First-principles data

With rVV10, we obtain for F1 N1 S1 (P-42_1c, tetragonal) (under 1 GPa) a calculated smallest direct gap of 3.180 eV.